Formula & Space group & Case & observed & Theory & Remark & Result \\
\hline
NbTiSr2O6 & I4/m, no. 87 & - & - & AM05 & - & electronic DOS in a window of about ±0.4 eV centered on the Fermi energy 0.207 states/eV per atom \\
Ca4PBiO & I4mm, no. 107 & V_{P}^×, calculated in a cell of 35 atoms & - & r2SCAN+D4 & - & cell spin magnetic moment 0.965 μ_B; highest spin magnetic moment among all atomic sites 0.100 μ_B \\
chalcopyrite AGS & I-42d, no. 122 & Mg_{Ag}, 1-in-8 replacement & - & PBE+D3(BJ) & doubtful: it includes the strain energy of another functional's geometry & substitution energy -1.07 eV \\
In4NP2Sb & P-4m2 & - & - & WC & doubtful & electronic DOS in a window of about ±0.4 eV centered on the Fermi energy 0.129 states/eV per atom \\
SnSb2Te4 & - & Ti_{Sb} in a sheet, 1-in-8 replacement & - & DFT-r2SCAN & - & a-axis length 4.327 angstrom; separation of the outermost nuclei along the surface normal 11.14 angstrom; doped-site bond distance d_avg, averaged over the 6 nearest neighbours 2.900 angstrom; per-atom area change ΔA/A_0 -0.806 % \\
SnSi5C6(10-10) surface & P31m, no. 157 & film 4.8 angstroms in thickness & - & DFT (LDA) & - & electron affinity (EA) 5.25 eV \\
CuPtZr2 & - & film, in (110) orientation,, t ≈ 9 Å, outermost Cu atoms replaced with Au & - & DFT-PBE & - & work function 3.75 eV \\
4H-PbI2 & P63mc & - & a = 4.557, c = 13.958 Å (Cd(OH)Cl type (C27)); PbI2 (C6 type, P-3m1): density 6.06 g/cm³ & PBE+D3(BJ) & - & a-axis length 4.555 angstrom; unit cell dimension c 14.01 angstrom; mass per unit volume 6.081 g/cc; average nearest-neighbor distance ⟨d_NN⟩ 3.240 angstrom; average layer-to-layer distance 7.007 angstrom \\